First-principles data

[PBEsol] Ti4Co5Ir3 (Pm): density = 11.61 g/cm³, mean distance to the closest neighbouring atom = 2.519 Å, a-axis length = 5.158 Å, lattice parameter b = 3.700 Å, cell length c = 7.967 Å, cell angle beta (conventional cell) = 90.23 deg
[PET-OMat-S (machine-learned potential)] UCo2Si2 (Fmmm), neutral U vacancy, 30-atom cell, from the pure elements: formation enthalpy = 3.05 eV